Task: estimate the r²SCAN result for an O atom (neighbours Zn at 1.96 Å (which has 4 O), Zn at 2.01 Å (4 O), Zn at 2.09 Å (4 O), In at 2.15 Å (3 O); 3.47 Å from the defect) at an O vacancy holding one H (charge 0; as H on metal; the missing O was bonded to 1 In, 1 Ga and 1 Zn; nearest metals In at 1.8 Å, Zn at 2.0 Å, Ga at 2.3 Å, In at 3.7 Å and Zn at 4.1 Å) in low-density a-InGaZnO4 model with ρ = 4.75 g·cm⁻³ (remark: a learned potential made the glass; this form is never the stable one in HSE06).
Answer: net s spin on the atom (in its PAW sphere) 0.010 electrons and net p spin on the atom (in its PAW sphere) 0.088 electrons